With HSE06-D3(BJ)//r2SCAN+rVV10, we obtain for the etch reaction CuCl(s) + 2 NH3(g) → CuCl(NH3)2(g) of bulk CuCl (F-43m) (remark: only r2SCAN+rVV10 has a lab check's verdict) an overall reaction energy, normalised to the number of atoms removed of 0.49 eV. With r2SCAN+rVV10, we obtain for the etch reaction CuO(s) + 2 HCl(g) + PMe3(g) → CuCl2(PMe3)(g) + H2O(g) of bulk crystalline CuO (P21/c) (remark: r2SCAN+rVV10 distorts this crystal's cell) an overall reaction energy, normalised to the number of atoms removed of -1.31 eV. With RPBE//r2SCAN+rVV10, we obtain for the reaction Fe* + 3 F* + HCl(g) → Fe vacancy + FeF2Cl(g) + HF(g) at a top Fe atom (originally bonded to 5 F) on FeF3(01-12) at its fivefold site (1.33 nm² cell) (remark: r2SCAN+rVV10 missed its lab check on which materials etch) an overall reaction energy, normalised to the number of atoms removed of 2.24 eV. Calculations on the reaction Zr* + 4 F* + 2 SiI4(g) → Zr vacancy + ZrF2I2(g) + 2 SiFI3(g) at a top Zr atom (originally bonded to 6 F) on β-ZrF4(-111) (1.80 nm² cell) with r2SCAN+rVV10 (remark: this method missed its lab check on which materials etch) yield an overall reaction energy, normalised to the number of atoms removed of 2.20 eV. With HSE06-D3(BJ)//r2SCAN+rVV10, we obtain for the reaction Al* + 3 F* + 3 Sn(acac)2(g) → Al vacancy + Al(acac)3(g) + 3 SnF(acac)(g) at a top Al atom (originally bonded to 6 F) on α-AlF₃(011̄2) at its sixfold-coordinated site (1.92 nm² cell) (remark: r2SCAN+rVV10 missed its lab check on which materials etch) an overall reaction energy, normalised to the number of atoms removed of 3.44 eV. With rev-vdW-DF2//r2SCAN+rVV10, we obtain for the etch reaction LaCl3(s) + 3 Hdmae(g) → La(dmae)3(g) + 3 HCl(g) (dmae = 2-dimethylaminoethoxide) of bulk crystalline LaCl₃ (P63/m) (remark: only r2SCAN+rVV10 has a lab check's verdict) an overall reaction energy, normalised to the number of atoms removed of 3.46 eV. With r2SCAN+rVV10, we obtain for the etch reaction PbF2(s) + CO(g) → PbF2(CO)(g) of bulk crystalline PbF₂ (Fm-3m) an overall reaction energy, normalised to the number of atoms removed of 2.33 eV. With rev-vdW-DF2//r2SCAN+rVV10, we obtain for the reaction Mn* + 2 Cl* + 2 SMe2(g) → Mn vacancy + MnCl2(SMe2)2(g) at a top Mn atom (originally bonded to 5 Cl) on (101̄4) surface of MnCl₂ (1.58 nm² cell) (remark: not checked against measurements) an overall reaction energy, normalised to the number of atoms removed of 0.60 eV.